DFT results

crystal; system; method; remark; intrinsic-atomic-orbital (IAO) charge of Zr (ground state) [e]
amorphous ZrO2 on amorphous Al2O3; "Zr atom (bonded to 5 O at 2.05 to 2.15 Å; 2.4 Å from the defect's centre; 1.0 Å into the amorphous ZrO2 from the interface) at an O vacancy (charge -2; 1.9 Å into the amorphous ZrO2 from the interface) in a stack"; DFT-HSE06; "one small model of the interface; the atoms were relaxed in a higher electronic state"; 1.20
orthorhombic Hf0.5Zr0.5O2(100) on amorphous SiO2; "Zr atom (bonded to 6 O at 2.04 to 2.26 Å; 2.3 Å from the defect's centre; 4.0 Å into the orthorhombic Hf0.5Zr0.5O2 from the interface) at an O vacancy (charge +2; 4.5 Å into the orthorhombic Hf0.5Zr0.5O2 from the interface) in a stack"; DFT-HSE06; "one small model of the interface; the alloy is an ordered stand-in"; 1.60